DFT results

## c-Si, substitutional Te paired with substitutional Te, charge-state-specific ground-state geometry
HSE06 hybrid DFT results
change in formation energy at a hydrostatic volume change of -1.5% (charge 0): 203 meV
change in formation energy at a hydrostatic volume change of +1.5% (charge 0): -201 meV
change in formation energy at -2% biaxial strain in the (001) plane in the most favourable orientation (charge 0): 224 meV
change in formation energy at -1% strain under uniaxial stress along [110] in the most favourable orientation (charge 0): 55 meV
change in formation energy at +1% strain under uniaxial stress along [110] in the most favourable orientation (charge 0): -94 meV